Simulation summary

DFT (r2SCAN) predicts that monoclinic Pd2TeSeS2 (No. 7) (+2.4% uniaxial strain along [001]) (remark: doubtful) has a lattice constant c of 8.514 Å.
PBE+D3(BJ) predicts that trigonal Nb2S3Te (No. 156) has a density of 5.624 g/cm³, a mean distance to the nearest neighbour of 2.518 Å, a lattice constant a of 3.378 Å, a lattice constant c of 12.24 Å and a mean distance from the Nb site to its 6 nearest neighbours of 2.550 Å.